Simulation summary

Task: estimate the r²SCAN result for CuBO₂ in I4̄2d.
Answer: density 5.51 g cm⁻³, signed distance to the hull of all other phases (positive above) 232 meV/atom and cohesive energy per atom 5.54 eV atom⁻¹

Q: What does r2SCAN+rVV10 give for Y₄SiCl₆ in Pbam?
A: The density is 3.01 g cm⁻³, the signed distance to the hull of all other phases (positive above) is -6 meV/atom, the cohesive energy per atom is 4.92 eV atom⁻¹ and the density of states at the Fermi energy is 0.28 per eV per atom.

Q: What does r²SCAN give for Li₂GeI₄ in Fmm2?
A: The density is 4.38 g cm⁻³, the signed distance to the hull of all other phases (positive above) is 36 meV/atom and the cohesive energy per atom is 2.61 eV atom⁻¹.

Task: estimate the r2SCAN+rVV10 result for cesium tetrabromozincate (Cs₂ZnBr₄) in Pnma.
Answer: density 4.19 g cm⁻³, signed distance to the hull of all other phases (positive above) -18 meV/atom and cohesive energy per atom 2.98 eV atom⁻¹